With HSE06+D3, we obtain for ottemannite Sn2S3 [Pnma, no. 62] an enthalpy of formation of -0.52 eV/atom. Experimentally, Sn2S3 (Pnma) has a formation enthalpy of -63 kcal/mol (298 K).
Calculations on trigonal ZnIr2Li [P-3m1, no. 164] with r2SCAN meta-GGA yield an enthalpy of formation of -0.19 eV/atom.
Calculations on triclinic Sc2Na2Si3O10 [P-1, no. 2] with r2SCAN meta-GGA yield an enthalpy of formation of -3.13 eV/atom.
With r2SCAN meta-GGA, we obtain for tetragonal Al6Zr2H [P4/mmm, no. 123] an enthalpy of formation of -0.32 eV/atom.